## neutral SV center in 3C-SiC under (−1.4, +0.4, +1)% strain
VASP (PBE) results
ZFS parameter D: 1671 MHz
transverse anisotropy parameter E: 45.1 MHz

## negatively charged NV center in diamond at a strain of (+2%, +2%, −2%)
Our DFT code (PBE, 216 sites) results
ZFS parameter D: 1973 MHz
transverse anisotropy parameter E: 0.261 MHz
contact hyperfine parameter a for ¹³C on site C1: 109 MHz
dipolar coupling constant b for ¹³C on site C1: 26.0 MHz

## NV⁻ defect with Sn(side) and Sn(back) in 3C-SiC strained by (0, +2, −2)%
Our DFT code (PBE, 216 sites) results
ZFS parameter D: 982.7 MHz
contact hyperfine parameter a for ¹³C on site C1: 125 MHz
dipolar coupling constant b for ¹³C on site C1: 17.8 MHz